| formula | space group | case | theory | remark | result |
|---|---|---|---|---|---|
| WMoN2 | Imm2 | (100) surface, 8.5 Å film | LDA | - | work function 4.70 eV |
| ordered Mg₀.₅Zn₀.₅O(010) | Pmc2₁ | 16.8-Å-thick slab | PBEsol | - | electron affinity 3.51 eV |
| Pd2PtCo3O6 | C2/m | - | LDA | - | shortest distance between two atoms 1.862 Å |
| HfWO₅ | Pm | neutral V_O center (site 4 of 5), supercell size: 28 atoms | PBE | - | density of states within about 0.4 eV of the Fermi level 0.174 states/eV per atom |
| BiSbBr6 | R3 | sheet, 2 layers | optB88-vdW | - | electron affinity 4.72 eV |
| ordered GeS₀.₅Te₀.₅(010) | Cm | 8.0-Å-thick slab | PBEsol | - | ionization potential 4.84 eV |
| ordered NiGe₀.₅Si₀.₅(100) | P2₁ | 13.7-Å-thick slab | MACE-MPA-0 (machine-learned potential) | - | surface energy 0.72 J/m² |
| PtPd5GeSi2 | P1 | neutral Si vacancy (next to 8 Pd and 1 Pt), 27-atom cell, from the pure elements | r²SCAN | - | formation energy 2.71 eV |
| ordered W₀.₅Mo₀.₅Si₂ | Cmmm | - | BLYP | doubtful: it includes the strain energy of another functional's geometry | formation energy -0.01 eV per atom |
| δ-AuSn(11-20) | P6₃/mmc | 8.6-Å-thick slab | rev-vdW-DF2 | doubtful: it includes the strain energy of another functional's geometry | surface energy 0.77 J/m² |
| Ta₂NbC₃(001) | Immm | 4.8-Å-thick slab | PBE | - | density of states within about 0.2 eV of the Fermi level 0.675 states/eV per atom |
| NbSb5O6 | I4/mmm | - | PBE | doubtful: it includes the strain energy of another functional's geometry | formation energy -0.83 eV per atom |
| MoNi | - | (001)-oriented slab, ~11 Å thick ({001} of the parent tetragonal lattice), outermost Mo replaced by W | r²SCAN | - | density of states within about 0.2 eV of the Fermi level 0.903 states/eV per atom; spin polarisation near the Fermi level 1.65 %; largest spin moment on one atom 0.842 μB |
| ordered AlP₀.₂As₀.₈ | Imm2 | - | PBEsol | - | lowest optical phonon at the zone centre (negative if imaginary) 74.31 cm⁻¹ |
| Tl₂Ga₂SeTe₃ | Pma2 | - | HSE06 | - | calculated band gap 0.66 eV |
| SnGe2SeTe2 | P3m1 | (11-20) surface, 4.2 Å film | PBEsol | - | mean distance to the nearest neighbour 2.691 Å; distance between the film's outermost nuclei 2.325 Å; shortest distance between two atoms 2.555 Å |